DFT results

gas-phase reaction Ta(O)Et3 → Ta(O)Et2 + Et by ωB97M-V//PBE0-D3(BJ) -> bond dissociation enthalpy, ΔH_298 310.6 kJ/mol, Gibbs free energy change of the reaction at 298 K and 1 bar 259 kJ/mol, Gibbs free energy change of the reaction at 500 K and 1 bar 221 kJ/mol, Gibbs free energy change of the reaction at 700 K and 1 bar 184 kJ/mol
gas-phase dissociative ionization e⁻ + AsCl2(SMe) → AsCl2 + SMe⁺ + 2 e⁻ by PBE0-D3(BJ)//ωB97X-D3(BJ) (remark: not checked against measurements) -> Eth (thermochemical, 0 K) 11.59 eV
formation of [Ga(H3SiO4)2(H2O)4]⁺ from [Ga(H3SiO4)(H2O)5]²⁺ and H3SiO4⁻ with release of H2O in aqueous solution, ligand, in any protonation state: silicate by r2SCAN-D4/SMD//B3LYP-D4 with no outer waters (remark: the same calculation in ωB97M-V/SMD missed its lab check; the method's mean absolute error on like measurements is 8.8 log units) -> log10 of the complex formation constant at 25 °C 17.2
Ru(0001) (clean surface), reaction HfCpCl3 → Hf(C5H5)Cl2* + Cl* (HfCpCl3 = trichloro(cyclopentadienyl)hafnium) at a full inhibitor layer of aniline (bound by aniline → C6H6N* + ½ H2; 1.9 per nm²), less one molecule per cell,, 1.57 nm² cell, gas at 10 Pa by transition-state theory on rev-vdW-DF2//r2SCAN+rVV10 (remark: not checked against measurements; an unconfirmed saddle; with estimated vibrations) -> log10 of the reverse rate constant in s⁻¹ at 250 °C 9.5, log10 of the gross forward rate per site in s⁻¹ at 250 °C, not corrected for the reverse reaction 4.1
amorphous InGaZnO4 of low density (4.75 g/cm³), Ga atom (neighbours O at 1.85, 1.88 and 1.90 Å; H at 1.53 Å; nearest metal Ga at 2.97 Å; 1.53 Å from the defect) at interstitial H (charge -1; as H on metal; nearest metals Ga at 1.5 Å, In at 3.0 Å, Ga at 3.2 Å, Ga at 3.4 Å and Ga at 3.5 Å) by DFT-r2SCAN (remark: not checked against measurements; a learned potential made the glass; usually not the lowest form at this charge; without the cell's charged background, about 0.2 eV higher per unit of positive charge; with the core hole its sign may differ) -> Ga 1s BE shift (initial state only) vs. mean Ga BE of the defect-free film -0.28 eV, initial-state Ga 1s core-level binding energy shift relative to the same atom in the defect-free structure -0.36 eV
gas-phase reaction Ti(nPr)4 → TiH(nPr)3 + propene by transition-state theory on PBE0-D3(BJ)//ωB97M-V (remark: not checked against measurements; the saddle lies below the separated products) -> lg(k∞/s⁻¹) at T = 200 °C -1.1, lg(k∞/s⁻¹) at T = 300 °C 1.3, lg(k∞/s⁻¹) at T = 400 °C 3.0
Σ3 (112)[1-10] symmetric tilt grain boundary in bcc Mo, pulled along its normal at 0 K with the lateral lattice held, 20-site bicrystal 2.7 Å across at its narrowest with boundaries 13 Å apart by RPBE (remark: not checked against measurements; too small to tell from the scatter between runs) -> change in the ideal tensile strength from the perfect crystal's (that being pulled the same way in its smallest cell) -7.5 %
aqueous Hf-O scission with H2O2 as the etching species (no O-O cleavage, Hf(OH)2F-OHf(OH)3 cluster for HfO2), 3 further explicit waters, etchant at 1 mol/L, a path on which the metal first binds the new group by B3LYP-D4/C-PCM (remark: this method missed its lab check; the metal has fewer neighbors than in many solids, so may react far more easily than its film; the metal may hold too few waters; ωB97M-V's barriers on metals are below measured ones; forms with a further bridge, which can be much lower, were left out) -> rise in G at 25 °C evaluated between the same two points as the ωB97M-V barrier 43.5 kJ/mol
Ge diffusion along the Σ9 (221)[1-10] symmetric tilt grain boundary in fcc Al by DFT-PBEsol (remark: the same calculation in r2SCAN missed its lab check) -> relative energy of substitutional Ge, referenced to the most stable Ge state there 0.00 eV, relative stability of the Ge_Al–V_Al pair (energy above the most stable Ge state there) 0.50 eV, Ge interstitial(cy) energy relative to the Ge ground-state configuration there 0.44 eV
the gas-phase reaction P(CF3)3 → P(CF3)2 + CF3 by PBE0-D3(BJ) -> P-C bond length to the leaving ligand in the reactant 1.899 Å, total Wiberg-Mayer bond index to the leaving ligand 0.89, k_rel (relaxed force constant) of the bond undergoing dissociation 246 N/m, sum of Bader atomic charges over the leaving ligand in the reactant -0.49 e, electronic dissociation energy to unrelaxed fragments 292 kJ/mol
reaction 8 Al(CH3CH(CH2)CH3)3(g) + Ta(CH3)3Cl2(g) → Al3Ta(s) + 3 Al(CH3CH(CH2)CH3)2(CH3)(g) + 2 Al(CH3CH(CH2)CH3)2Cl(g) + 14 CH3C(CH2)CH3(g) + 7 H2(g) by optB88-vdW//rev-vdW-DF2 (remark: this method missed its lab check, putting depositions too far uphill) -> E_elec(products) − E_elec(reactants) 7.82 eV, reaction Gibbs energy at 200 °C with all gaseous species at partial pressures of 1 bar -6.39 eV, reaction Gibbs energy at 300 °C with all gaseous species at partial pressures of 1 bar -8.93 eV, reaction Gibbs energy at 400 °C with all gaseous species at partial pressures of 1 bar -11.47 eV
CO on NiAl(110) with mixed Al/Ni termination, 0.94 nm² cell by RPBE//rev-vdW-DF2 (remark: not checked against measurements; a forced packing, past saturation; lies above a mixture of thinner and denser layers in rev-vdW-DF2) -> mean adsorption energy (per adsorbate, negative for favorable adsorption) at a surface density of 13.8 nm⁻² -0.14 eV
the reaction AlH2(Me-amd)* → AlH(Me-amd)* + H* on Al/Sc-terminated Al3Sc(111), Me-amd: N,N'-dimethylacetamidinate by RPBE//rev-vdW-DF2 (remark: no saddle, as the path falls straight to the products; the top lies below the separated reactants or products) -> E_max(proposed path) − E(gas-phase reactant) -0.79 eV
alpha-quartz SiO2 (P3221), C on Si's site next to interstitial H, charge -1 by DFT-r2SCAN -> mean QTAIM charge q(O) of 2 atoms 4.5 Å from the centre of the defect -1.62 e, Q_Si (Bader, single atom at r = 5.9 Å from the defect centre) 3.23 e
isolated neutral Pd–Pt atom pair, lowest electronic state found, relative to the separate atoms by scalar-relativistic ωB97M-V (remark: not checked against measurements; lacks spin-orbit coupling, which matters here) -> interaction energy at a separation of 1.1 Å 166.0 eV, interaction energy at a separation of 1.2 Å 105.9 eV, interaction energy at a separation of 1.3 Å 67.50 eV, interaction energy at a separation of 1.4 Å 42.81 eV, interaction energy at a separation of 1.5 Å 26.67 eV, interaction energy at a separation of 1.6 Å 16.26 eV
gas-phase dissociative electron attachment e⁻ + MoCl2(OMe) → MoCl2⁻ + OCH3 by r2SCAN-D4//ωB97X-D3(BJ) (remark: not checked against measurements) -> Eth (thermochemical, 0 K) 1.44 eV
ZrO2, tetragonal, S.G. P42/nmc, cation sites 6.25% La and 3.12% Mo, stress-free, one quasi-random Zr29La2MoO64 cell by DFT-r2SCAN (remark: the same calculation in r2SCAN+rVV10 missed its lab check) -> mean strain-clamped static permittivity, electronic plus ionic 43.8, smallest principal component of the clamped static dielectric tensor 23.0, ε2^S (static, ε1^S ≤ ε2^S ≤ ε3^S, principal values) 50.7, largest principal low-frequency dielectric constant, clamped (fixed strain) 57.7
gas-phase reaction SnH3(NMe2) → SnH2 + HNMe2 by PBE0-D3(BJ) -> absolute wavenumber of the transition state's imaginary normal mode 1325 cm⁻¹, d(Sn-H) of the breaking bond in the transition state 1.774 Å, d(Sn-N) of the breaking bond in the transition state 2.168 Å, forming N-H bond length in the transition state 1.635 Å
wurtzite Al0.67Sc0.33N containing 16.7 at.% gallium relative to total cations, (0001) film at -3% biaxial strain, one quasi-random Al24Sc16Ga8N48 cell by r2SCAN+rVV10 -> density ρ 3.955 g/cc, effective frequency of polar phonons polarized perpendicular to c 619 cm⁻¹, effective frequency of polar phonons polarized along c 547 cm⁻¹
SrTiO3 crystallized in a perovskite lattice, (001) film at +2% biaxial strain, space group Ima2, pseudocubic axes a ≤ b by DFT-PBEsol (remark: not checked against measurements; the cell is polar, so this may be a frozen ferroelectric's response; omits the quantum motion that keeps real SrTiO3 non-polar) -> ionic polarization calculated from formal charges 26.2 μC/cm²
monoclinic (P21/c) ZrO2 with Si on 6.25% of the cation sites, clamped to the polar phase's (111) plane at -1% biaxial strain, in its own lowest orientation, one quasi-random Zr30Si2O64 cell by DFT-PBEsol (remark: not checked against measurements; the monoclinic phase is strongly distorted) -> energy referenced to the polar Pca21 film -7.1 meV per formula unit
monoclinic ZrO2 (P21/c), Fe on Zr's site, charge +1, spin 5/2, about C1 symmetry, nucleus: Zr with 7 O at 2.04 to 2.29 Å, 3.15 Å from the atom with the most spin by PBEsol on HSE06 geometries (remark: not a gapped ground state in this method) -> Voronoi spin population of the atom 0.002 electrons
bilayer of WSSe (S-W-Se from the bottom) sliding from AbA BaB to AbA CbC stacking, sites lettered from the bottom, anions in capitals by optB86b-vdW (remark: not checked against measurements) -> lattice constant (fixed at the monolayer value) 3.232 Å, change in the potential step ΔV = V(vacuum above) − V(vacuum below) -14.0 mV, switchable 2D polarisation (half the magnitude of the change in vertical dipole per unit area) 0.062 pC/m
Sn adatom on free-standing O-doped 1H-WS2 monolayer (one upper-face S replaced by O), where it lands from below by r2SCAN+rVV10 -> Sn Bader charge 0.28 e, Hirshfeld atomic spin moment, Sn 1.41 Bohr magnetons, net spin magnetization 2 Bohr magnetons, minimum Sn–S separation 2.55 Å